At the DFT-PBEsol level, AlO3Y (space group P3m1, No. 156) (-3% isotropic strain within the (0001) plane) shows a ΔE vs. the undeformed cell of 21.12 meV per atom and an average in-plane normal stress (+ tensile, − compressive) of -9.692 GPa.
At the r2SCAN+rVV10 level, F6In2Zr (space group P-3m1, No. 164) (-2.4% isotropic strain within the (0001) plane) shows a ΔE vs. the undeformed cell of 3.053 meV per atom and an average in-plane normal stress (+ tensile, − compressive) of -1.162 GPa.
At the DFT-r2SCAN level, AsGa3InP3 (space group Amm2, No. 38) (-0.5% [001] uniaxial strain) shows a ΔE vs. the undeformed cell of 0.150 meV per atom and a uniaxial normal stress (compression negative) of -0.432 GPa.
According to DFT (LDA), Cd2CsP2Rb (space group P4mm, No. 99) (+0.8% isotropic strain within the (001) plane) has a ΔE vs. the undeformed cell of 0.678 meV per atom and an average in-plane normal stress (+ tensile, − compressive) of 0.571 GPa.